First-principles data

| Formula | Space group | Case | Method | Remark | Result |
|---|---|---|---|---|---|
| Mo₃Rh₂Ni | P6̄m2 | - | HSE06 hybrid DFT | without LO-TO splitting | top optical phonon 248 cm⁻¹ |
| HfTaNiSi₃ | Amm2 | - | r2SCAN meta-GGA | without LO-TO splitting | top optical phonon 400 cm⁻¹ |
| Cs₂ScAlTe₄ | C2 | - | DFT (PBEsol) | - | bulk modulus 12 GPa |
| SnGe₆Pb | R3m | - | r2SCAN meta-GGA | - | lowest optical phonon at the zone centre (negative if imaginary) 22.97 cm⁻¹ |
| Mg₄CdZnS₆ | P2/m | - | DFT (PBEsol) | - | static permittivity 24.7 |
| Al2SnTe | I-42d | - | DFT (PBEsol) | - | lowest optical phonon at the zone centre (negative if imaginary) 53.24 cm⁻¹ |
| In₅Al₂P₄As₃ | R3m | - | HISS | - | calculated band gap 1.78 eV |
| BiSbS₃ | P2₁/m | - | DFT (PBEsol) | without LO-TO splitting | top optical phonon 306 cm⁻¹ |
| Ti₆HfAl | P6̄m2 | +0.5% biaxial strain in the (0001) plane | r2SCAN meta-GGA | - | density of states within about 0.2 eV of the Fermi level 0.819 states/eV per atom; energy relative to the unstrained cell 0.657 meV/atom; mean in-plane stress, positive in tension 1.108 GPa |
| CaPdCoP₂ | F222 | - | BEEF-vdW | - | volume 15.7 Å³ per atom |
| SnGe3 | Cmcm | - | BEEF-vdW | - | density of states within about 0.2 eV of the Fermi level 0.053 states/eV per atom |
| BaSr2CaTe4 | P2/m | +1% biaxial strain in the (100) plane, other dimensions held | DFT (PBEsol) | - | lowest optical phonon at the zone centre (negative if imaginary) 45.44 cm⁻¹; mean electronic relative permittivity 6.346; long-wavelength refractive index (mean over directions) 2.519 |